Compound & Symmetry & Case & Method & Remark & Result \\
\hline
Al$_5$GaAs$_6$ & Pmm2, No. 25 & (001) plane strained biaxially by +2.4% & PBEsol & - & strain energy E$_s$ 8.373 meV/atom; mean in-plane normal stress in the tension-positive convention 2.405 GPa \\
L12 AlNi$_3$ & - & under biaxial strain of +2% in the (001) plane, other dimensions fixed & PET-OMat-S (machine-learned potential) & - & strain energy E$_s$ 10.37 meV/atom; mean in-plane normal stress in the tension-positive convention 7.120 GPa \\
AgF & - & nanosheet, isotropic in-plane strain of +1% & r²SCAN & - & strain energy E$_s$ 0.683 meV/atom; average in-plane stress (tensile positive) 0.748 N/m \\
Ba3SrTa2O9 & P63/m & +1.6% biaxial strain in the (0001) plane & SevenNet-l3i5 (machine-learned potential) & - & strain energy E$_s$ 4.211 meV/atom; mean in-plane normal stress in the tension-positive convention 2.435 GPa \\
Ti$_8$Ge & I4/mmm, No. 139 & +1% [110] uniaxial strain & MACE-MPA-0 (machine-learned potential) & doubtful: it relaxed to a cell whose proportions differ from the given one's by over 8% & strain energy E$_s$ 0.354 meV/atom; axial stress under uniaxial loading (tensile positive) 0.669 GPa \\
Ti$_3$PbO$_7$ & P2$_1$/m, No. 11 & -3% [100] uniaxial strain & PET-MAD-S 1.6 (machine-learned potential) & - & strain energy E$_s$ 5.963 meV/atom; axial stress under uniaxial loading (tensile positive) -5.294 GPa \\
HP1-SiS$_2$ & - & -3.6% [001] uniaxial strain & MACE-MPA-0+D3(BJ) (machine-learned potential) & - & strain energy E$_s$ 6.788 meV/atom; axial stress under uniaxial loading (tensile positive) -2.443 GPa \\
FeTi2Ga2 & P4/mbm & -3% biaxial strain in the (001) plane & PET-OMat-S (machine-learned potential) & - & strain energy E$_s$ 15.15 meV/atom; mean in-plane normal stress in the tension-positive convention -6.668 GPa \\
Ba$_3$As$_2$Sb & P$\bar{6}$2m, No. 189 & (10$\bar{1}$0) plane strained biaxially by -3.6% & PBEsol & - & strain energy E$_s$ 15.23 meV/atom; mean in-plane normal stress in the tension-positive convention -1.784 GPa \\
TiRb$_2$BrCl$_5$ & I4mm, No. 107 & +2.25% [110] uniaxial strain, lateral dimensions fixed & PBEsol & - & strain energy E$_s$ 0.803 meV/atom; axial stress under uniaxial loading (tensile positive) 0.416 GPa \\
Pd$_4$MgSr$_2$Sb$_3$ & P$\bar{4}$m2, No. 115 & (100) plane strained biaxially by +3.6% & PBEsol & doubtful & strain energy E$_s$ 24.68 meV/atom \\
In$_3$Cs & I$\bar{4}$m2, No. 119 & -1.5% [001] uniaxial strain & PET-OMAD-S (machine-learned potential) & - & strain energy E$_s$ 1.011 meV/atom; axial stress under uniaxial loading (tensile positive) -0.628 GPa \\
γ-Ti3O5 & C2/c & -1.2% uniaxial strain along [100] & PET-MAD-S 1.6 (machine-learned potential) & - & strain energy E$_s$ 0.597 meV/atom; axial stress under uniaxial loading (tensile positive) -1.505 GPa \\
C$_4$H$_9$N & P2$_1$/c, No. 14 & [100], [010] shear strain component = +2.25% & r²SCAN+rVV10 & - & strain energy E$_s$ 0.119 meV/atom; shear stress τ 0.160 GPa \\
Nb3Mn5Co3Zn & P3m1 & -1.5% uniaxial strain along [0001] & PET-OMat-S (machine-learned potential) & - & strain energy E$_s$ 2.022 meV/atom; axial stress under uniaxial loading (tensile positive) -3.446 GPa \\
RuCo3GeSi3 & R3 & -2% biaxial strain in the (0001) plane & PET-OMat-S (machine-learned potential) & - & strain energy E$_s$ 10.66 meV/atom; mean in-plane normal stress in the tension-positive convention -7.352 GPa \\
YAu2Zn5 & Immm & +1.5% biaxial strain in the (001) plane, other dimensions held & PET-OMAD-S (machine-learned potential) & - & strain energy E$_s$ 4.483 meV/atom; mean in-plane normal stress in the tension-positive convention 2.681 GPa \\
Ir$_2$Y$_7$Te$_2$ & Imm2, No. 44 & (010) plane strained biaxially by +1.5% & PET-OMAD-S (machine-learned potential) & - & strain energy E$_s$ 3.575 meV/atom; mean in-plane normal stress in the tension-positive convention 1.427 GPa \\
Co$_3$CeB$_2$ & P6/mmm, No. 191 & (0001) plane strained biaxially by +3% & PET-OMat-S (machine-learned potential) & - & strain energy E$_s$ 13.42 meV/atom; mean in-plane normal stress in the tension-positive convention 6.037 GPa \\
Hg$_2$SnZn$_3$S$_6$ & P1, No. 1 & -3.6% [100] uniaxial strain, lateral dimensions fixed & PET-OMAD-S (machine-learned potential) & - & strain energy E$_s$ 8.372 meV/atom; axial stress under uniaxial loading (tensile positive) -3.252 GPa \\
Mn5CoNi & R3m & +2% biaxial strain in the (0001) plane & PET-OMAD-S (machine-learned potential) & - & strain energy E$_s$ 13.66 meV/atom; mean in-plane normal stress in the tension-positive convention 10.23 GPa \\
Ga$_4$NP$_2$As & Cm, No. 8 & -3% [001] uniaxial strain & GFN1-xTB (tight binding) & - & strain energy E$_s$ 5.670 meV/atom; axial stress under uniaxial loading (tensile positive) -2.975 GPa \\
Sn$_2$ZrHf$_2$Se$_{10}$ & P$\bar{3}$m1, No. 164 & (0001) plane strained biaxially by -2% & rev-vdW-DF2 & - & strain energy E$_s$ 8.735 meV/atom; mean in-plane normal stress in the tension-positive convention -2.784 GPa \\
Hg$_2$Cd$_3$Se$_2$Te$_3$ & Cm, No. 8 & (001) plane strained biaxially by +0.8% & r²SCAN & - & strain energy E$_s$ 0.838 meV/atom; mean in-plane normal stress in the tension-positive convention 0.593 GPa \\